Calculated properties

tetragonal CdSn2O3 (P4mm) by rev-vdW-DF2 → calculated band gap E_g 0.28 eV
BaMgF4 (Cmcm), +3% uniaxial strain along [010], other dimensions held by PBEsol → E_strain 1.923 meV atom⁻¹, applied uniaxial stress (σ > 0 for tension) 1.836 GPa
monoclinic Cs4TiO4 (C2/m) by N12 → calculated band gap E_g 0.78 eV
trigonal CaYAu2Sn2 (P-3m1) by r2SCAN → mean density of states in a window of roughly ±0.2 eV centred on E_F 0.448 states/eV per atom